Calculated properties

Compound; Space group; Functional; Result
orthorhombic Cs1 F7 Pb2; #65; r²SCAN; "imaginary dielectric function ε_2 (interband only) at 0.5 eV 3.1; imaginary dielectric function ε_2 (interband only) at 0.75 eV 4.7; imaginary dielectric function ε_2 (interband only) at 1 eV 1.3; imaginary dielectric function ε_2 (interband only) at 1.25 eV 0.62; imaginary dielectric function ε_2 (interband only) at 1.5 eV 0.37; imaginary dielectric function ε_2 (interband only) at 2 eV 0.08"
monoclinic Au1 Ga1 La2 Rh1; #11; r²SCAN; "imaginary dielectric function ε_2 (interband only) at 3 eV 13; imaginary dielectric function ε_2 (interband only) at 5 eV 8.1"
AgIn4Sn4; I-42m; r²SCAN; "imaginary dielectric function ε_2 (interband only) at 0.5 eV 100; imaginary dielectric function ε_2 (interband only) at 0.75 eV 82; imaginary dielectric function ε_2 (interband only) at 1 eV 50; imaginary dielectric function ε_2 (interband only) at 1.25 eV 44; imaginary dielectric function ε_2 (interband only) at 1.5 eV 49; imaginary dielectric function ε_2 (interband only) at 2 eV 19"
cubic Au1 Ge1 Mg1; #216; r²SCAN; "imaginary dielectric function ε_2 (interband only) at 0.5 eV 26; imaginary dielectric function ε_2 (interband only) at 0.75 eV 12; imaginary dielectric function ε_2 (interband only) at 1 eV 5.4; imaginary dielectric function ε_2 (interband only) at 1.25 eV 7.3; imaginary dielectric function ε_2 (interband only) at 1.5 eV 17; imaginary dielectric function ε_2 (interband only) at 2 eV 4.6"